Simulation summary

We ran r2SCAN+rVV10 on rescaled rev-vdW-DF2 geometries on Sc in place of one Cu atom 2.5 Å below the Cu(110) surface (remark: the same calculation in rev-vdW-DF2 missed its lab check on pure metals) and found that its substitutional formation energy E_form (Sc supplied by solid scandium, Cu removed to solid copper) is -0.28 eV and its E_segr from a like site at 3.7 Å depth to this site (negative if exothermic) is -0.30 eV.